First-principles data

PBEsol ΔSCF on r²SCAN+rVV10 geometries gives a surface Ti atom (bonded to 5 N; 0.2 Å below the surface's top heavy atom; one of 13 alike) of bare TiN(100) (remark: its lab check passed, but had no case like this) a binding energy offset of the titanium 2p3/2 photoemission peak from the substrate's own peak of 0.03 eV.